DFT results

| Compound | System | Method | Remark | Result |
|---|---|---|---|---|
| α-cristobalite SiO2(101) with 4.9 single silanols per nm² | band of the O-H stretch of weakly hydrogen-bonded OH bonded to Si (3 modes per cell) at the reacting site before the step O-H* + Si(nPr)(OMe)3 → O-Si(nPr)(OMe)2* + MeOH, 1.6 nm² cell | PBEsol | such values missed their lab check in r2SCAN+rVV10 | harmonic wavenumber (intensity-weighted mean) 3491 cm-1 |
| c-silicon | complex formed by O at an interstitial site and substitutional Se, charge +2, Cs symmetry, local vibrational mode: the 2nd highest of 2, mostly of atoms other than the defect's O | PBEsol at r²SCAN's lattice | - | harmonic wavenumber (64-site cell, one k-point) 625 cm-1 |
| bare (0001) surface of β-Si3N4 | band of the wag of CH2 bonded to C and N (2 modes per cell) at the reacting site after the step Hf(NEtMe)4 → Hf(NEtMe)3* + NEtMe*, A_cell = 1.5 nm² | PBEsol | such values missed their lab check in r2SCAN+rVV10; the product may have lower forms | harmonic wavenumber (intensity-weighted mean) 1324 cm-1 |
| hydroxylated m-HfO2(-111) with 2.3 terminal and 2.3 bridging OH groups per nm² | band of the O-H stretch of OH bonded to Hf (3 modes per cell) at the reacting site before the step O-H* + HfI4 → O-HfI3* + HI, A_cell = 1.3 nm² | r²SCAN+rVV10 | such values missed their lab check in r2SCAN+rVV10 | harmonic wavenumber (intensity-weighted mean) 3811 cm-1; anharmonic wavenumber (Morse estimate) 3626 cm-1; harmonic wavenumber with D in place of H 2774 cm-1 |